{"compound": "YbOs2", "space_group": "P63/mmc", "method": "r²SCAN", "DOS at the Fermi level (SOC included) [per eV per atom]": 2.04}
{"compound": "Ti₂WRu", "space_group": "P4/mmm, No. 123", "method": "r²SCAN", "DOS at the Fermi level (SOC included) [per eV per atom]": 0.71, "cohesion energy calculated with SO coupling [eV/atom]": 6.12}
{"compound": "Mn6FePt", "space_group": "P4/mmm", "method": "r²SCAN", "DOS at the Fermi level (SOC included) [per eV per atom]": 0.52, "cohesion energy calculated with SO coupling [eV/atom]": 3.83}
{"compound": "Cu₄Au₂Al", "space_group": "I4/mmm, No. 139", "method": "r²SCAN", "DOS at the Fermi level (SOC included) [per eV per atom]": 0.29}